| Compound | Symmetry | System | Functional | Remark | Surface formation energy [J/m^2] | lab value |
|---|---|---|---|---|---|---|
| L12 NdPt3 (2 1 0) surface | - | - | DFT-r2SCAN | - | 1.47 | - |
| Ge2MnPd7 (1 0 2) surface | I4/mmm, tetragonal | - | DFT-r2SCAN | - | 1.41 | - |
| Pt7Sc (3 3 1) surface | Fm-3m, cubic | - | DFT-r2SCAN | - | 1.93 | - |
| BN2Ti4 (0 2 3) surface | Cmcm, orthorhombic | - | DFT-r2SCAN | - | 2.40 | - |
| Ca3Ga2Pt2 (1 1 1) surface | Pbcm, orthorhombic | - | DFT-r2SCAN | - | 0.91 | - |
| GeMo7W24 (1 1 1) surface | Fm-3m, cubic | - | DFT-r2SCAN | - | 3.34 | - |
| Ba3N4O9Si6 (20-21) surface | P3, trigonal | - | DFT-r2SCAN | - | 1.40 | - |
| Ga15Ge4PdSb8Te4 (3 1 -1) surface | Cm, monoclinic | - | r2SCAN+rVV10 | - | 0.73 | - |
| Hf3O8Sr2 (1 0 0) surface | C2/m, monoclinic | - | DFT-r2SCAN | - | 0.83 | - |
| BaCdGeTe4 | Ama2 | (110) surface | r2SCAN+rVV10 | - | 0.37 | - |
| C2Nb4P (1 3 1) surface | Cmcm, orthorhombic | - | DFT-r2SCAN | - | 1.95 | - |
| Ca5Al2Si3O14 | P1 | (110) surface | DFT-r2SCAN | - | 1.19 | - |
| InZn2Zr (1 0 0) surface | P4/mmm, tetragonal | - | DFT-r2SCAN | - | 1.61 | - |
| GeNiSb (1 0 0) surface | P21/c, monoclinic | NM calculation | RPBE | - | 0.56 | - |
| In8MgP8S8Zn7 (2 -1 4) surface | P1, triclinic | - | DFT-r2SCAN | - | 0.58 | - |
| FeCo3Al2 | P-3m1 | (0001) surface | DFT-r2SCAN | - | 2.53 | - |
| B4MoTi3 (1 0 1) surface | Pm, monoclinic | - | DFT-r2SCAN | - | 3.33 | - |
| W | Im-3m | (110) surface | DFT-r2SCAN | - | 3.54 | W (Im-3m): mean surface energy 2.9 J/m² (crystal-vapour) |
| aluminum antimonate (1 0 0) surface | I41md, tetragonal | - | DFT-r2SCAN | - | 1.39 | - |
| CuPd2Pt (1 1 0) surface | Cmmm, orthorhombic | - | DFT-r2SCAN | - | 1.63 | - |
| CsNbN2 | Fd-3m | (111) surface | DFT-r2SCAN | may be polar | 1.18 | - |
| AsO2Tl (0 1 0) surface | Cc, monoclinic | - | DFT-r2SCAN | - | 0.14 | - |
| LiSbZr (0 0 1) surface | P4/nmm, tetragonal | - | DFT-r2SCAN | - | 0.26 | - |
| AlAu4Cu5 (1 2 2) surface | P-1, triclinic | - | DFT-r2SCAN | - | 1.15 | - |